tetragonal MgZrN2 in I4_1/amd, tetragonal
functional: PBEsol
Debye characteristic temperature from elastic data: 755.1 K

tetragonal Ba2MnSe4 in I4/mmm, tetragonal
functional: PBEsol+DMFT
remark: not the ground state
computed VBM–CBM gap: 0.00 eV